Simulation summary

- ordered Hf₂Fe₂AuRhAl₀.₅In₁.₅ (Fmm2, orthorhombic): HSE06 calculated energy gap 0.00 eV
- c-boron nitride: HSE06 calculated energy gap 5.82 eV [experiment: band gap 6.36 eV (cubic)]